[DFT-PBEsol] Fe₆Co₅Ni (Pmmm), +1.5% shear strain between [010] and [100]: mean NN distance = 2.408 angstrom, shortest Co–neighbor distance in the first coordination shell = 2.404 angstrom, first-shell Co bond distance (max.) = 2.441 angstrom
[r²SCAN0] Mg₂ZnO₃ (C2/m) (remark: doubtful: it includes the strain energy of another functional's geometry): total energy with respect to the Immm-ordered phase = 0.653 meV/atom
[DFT-PBE] BaSrRu2O6 (Amm2), +2% uniaxial strain along [100]: lattice parameter along the a axis = 7.688 angstrom, lattice parameter b = 3.274 angstrom, c = 10.36 angstrom, theoretical density = 6.662 g/cc, mean NN distance = 2.144 angstrom, shortest Sr–neighbor distance in the first coordination shell = 2.570 angstrom
[DFT-PBE] Sc₂ZrGeO₇ (Cmc2₁): calculated E_g (direct) = 1.856 eV